Ge-substituted InAs (F-43m, 3.12% Ge occupancy on the As site, 5.6×10²⁰ cm⁻³), neutral dopant repeated periodically, cell clamped at the dopant-free r2SCAN+rVV10 lattice, SO coupling ignored by HSE06 on r2SCAN geometries (remark: not checked against measurements) -> M_rms·V_cell for dopant scattering of holes (q = 0.52 Å⁻¹, states 0.24 eV from Ev) 94 eV Å³
gaseous AuMe(CO) by PBE0-D3(BJ) -> smallest Au-C interatomic distance, central atom to ligand 1.930 Å, r_max(Au–C), central atom to ligand 2.036 Å, q(Au) of the central atom, IAO 0.45 e, q(Au) of the central atom from Bader analysis 0.23 e
the reaction MoO2(CH3)Cl* + H* → MoO2Cl* + CH4* on Mo(110) by harmonic transition-state theory on RPBE//rev-vdW-DF2 (remark: the saddle is only one stage's, and another may be higher; DFT didn't follow the whole path) -> log10 k_fwd (s⁻¹ per site, unit coverages) at 200 °C 5.3, log10 k_fwd (s⁻¹ per site, unit coverages) at 300 °C 6.8, log10 k_fwd (s⁻¹ per site, unit coverages) at 400 °C 7.8, 300 °C reverse rate constant per site at unit coverages, log10(k/s⁻¹) 2.9
Ru (10-10) surface, no adsorbates, etch step CCl4(g) → CCl (on 3 Ru) + 3 Cl (each on 2 Ru) (CCl4 breaking its C-Cl bond), 0.92 nm² surface cell by r2SCAN+rVV10 (remark: r2SCAN+rVV10's magnetism here may be an artefact) -> ZPE contribution to the adsorption energy of the unreacted adsorbed state -0.02 eV
the reaction RhCl* → Rh* + Cl* on Rh(211) precovered with 7.5 O per nm², 1.07 nm² cell by r2SCAN+rVV10//rev-vdW-DF2 (remark: this method puts whole depositions too far uphill; the layer rearranges into a higher form than its reference, and a lower one may exist; the slab's lower magnetic state isn't used) -> reaction energy at infinite separation of the adsorbed species 0.27 eV
molybdenite (MoS2) (No. 194), Pt_Mo defect by HSE06 hybrid DFT (remark: a charge may not be stable) -> lowest stable charge state -2 e
a-SiO2 slab with 4.1 surface OH per nm², reaction O-H* + AlMe2(OiPr) → O-AlMe2* + iPrOH (AlMe2(OiPr) = isopropoxodimethylaluminium) at a full inhibitor layer of (dimethylamino)trimethylsilane (bound by SiMe3(NMe2) + H* → SiC3H9* + C2H7N; 2.8 per nm²), less one molecule per cell,, 1.45 nm² supercell by r2SCAN+rVV10 (remark: not checked against measurements; one patch of a glass that a learned potential made; the slab has a lower form) -> reaction energy to the adsorbed products, relative to the separated reactants -1.53 eV, energy of the separated products relative to the separated reactants -0.88 eV
the gas-phase reaction Hf(CH3)2Cp2 + SiF(OH)(OSiH3)2 → Hf(OSiF(OSiH3)2)(CH3)2Cp + CpH, second reactant: a molecular model of a silanol beside a fluoride; surface modeled: silica by ωB97M-V//ωB97X-D3(BJ) -> κ_Eckart (highest TS, 100 °C) 3, κ_Eckart (highest TS, 200 °C) 1.9, κ_Eckart (highest TS, 300 °C) 1.5, κ_Eckart (highest TS, 400 °C) 1.4
clean Ge(100)-p(2×2) with buckled dimers, etch step (*Ge)2(*GeCl)GeCl → (*Ge)2GeCl2 + *Ge (Cl moving from its neighbour; once the site has reacted with 1 Cl2), 1.28 nm² surface cell by r2SCAN+rVV10 (remark: this method missed its lab check on barriers) -> activation energy Ea 1.45 eV
loss of one H atom from adsorbed CH2CCCHCHC to the Ir(211) surface, leaving CHCCCHCHC* and H* by harmonic transition-state theory on RPBE//rev-vdW-DF2 -> base-10 logarithm of the forward reaction rate constant in s⁻¹ at 200 °C 7.4, base-10 logarithm of the forward reaction rate constant in s⁻¹ at 300 °C 8.6, base-10 logarithm of the forward reaction rate constant in s⁻¹ at 400 °C 9.4, 300 °C reverse rate constant per site at unit coverages, log10(k/s⁻¹) 4.2
the gas-phase reaction HfCl4 + SiH3OSiOSiH3 → Hf(SiCl(OSiH3)2)Cl3, second reactant: a molecular model of a twofold Si, which is a silylene; surface modeled: silica by ωB97X-D3(BJ) -> ΔS of reaction at 1 bar and 298 K -154.4 J/(mol K), ZPE contribution to the enthalpy of reaction 4.7 kJ/mol
cubic perovskite TiSrO3, W_Ti defect, atoms exchanged with reservoirs of the pure elements by r2SCAN with HSE06 band edges (remark: not checked against measurements) -> midgap formation energy 0.92 eV, most stable charge state with the Fermi level at midgap 2 e
gaseous [Al(OMe)3]2 by PBE0-D3(BJ) -> smallest Al-O interatomic distance, central atom to ligand 1.690 Å, r_max(Al–O), central atom to ligand 1.831 Å, q(Al) of the central atom, IAO 1.43 e, q(Al) of the central atom from Bader analysis 2.55 e, M···M distance (M = central atom) 2.768 Å
solid Al(NMe3)2Cl2H, molecular crystal, space group Pnma, 4 formula units per primitive cell by rev-vdW-DF2 -> mean distance between bonded aluminum and chlorine atoms 2.215 Å, mean distance between bonded aluminum and nitrogen atoms 2.160 Å, shortest non-bonded Cl...H distance between molecules 2.83 Å, closest approach of hydrogen atoms in different molecules 2.31 Å, shortest non-bonded Cl...C distance between molecules 3.58 Å, shortest non-bonded Al...C distance between molecules 4.34 Å
gas-phase ligand exchange between SiCl4 and SiH(CH3)3 to form SiHCl3 and SiCl(CH3)3 by r2SCAN-D4//ωB97X-D3(BJ) (remark: not checked against measurements) -> activation enthalpy at 298 K relative to the separated reactants on the singlet surface 158.1 kJ/mol
H/Si(100)-(2×1) at one H per dimer atom, reaction Si-H* + MoOF4 → Si-F* + MoHOF3, 1.18 nm² supercell by HSE06-D3(BJ)//r2SCAN+rVV10 with a CCSD(T) cluster correction (remark: not checked against measurements) -> reaction energy to the adsorbed products, relative to the separated reactants -0.62 eV